First-principles data

r²SCAN predicts that TiNiSi-type LaPtSn (Pnma) has a plasma energy of 2.94 eV, a v<sub>F</sub>,rms of 3.40 ×10⁵ m/s, a product of resistivity and mean free path of 21.1 ×10⁻¹⁶ Ω m², a minimum plasma frequency of 2.41 eV, a maximum plasma frequency of 3.68 eV and a figure of merit ρλ along the optimal transport axis of 13.2 ×10⁻¹⁶ Ω m². r²SCAN predicts that Ti<sub>5</sub>Zn (Cmmm) has a plasma energy of 1.89 eV, a v<sub>F</sub>,rms of 1.98 ×10⁵ m/s, a product of resistivity and mean free path of 29.3 ×10⁻¹⁶ Ω m², a minimum plasma frequency of 1.75 eV, a maximum plasma frequency of 1.98 eV and a figure of merit ρλ along the optimal transport axis of 27.6 ×10⁻¹⁶ Ω m².